Computed values

| formula | space group | theory | result |
|---|---|---|---|
| tetragonal Cr-Co-Rh compound CrCoRh2 | I4/mmm | r²SCAN | average QTAIM atomic volume of Cr 9.9 Å³; average QTAIM atomic volume of Co 10.9 Å³; average QTAIM atomic volume of Rh 15.9 Å³ |
| cubic TaC | - | r²SCAN | average partial charge on tantalum by Bader partitioning 2.01 e; average partial charge on carbon by Bader partitioning -2.01 e |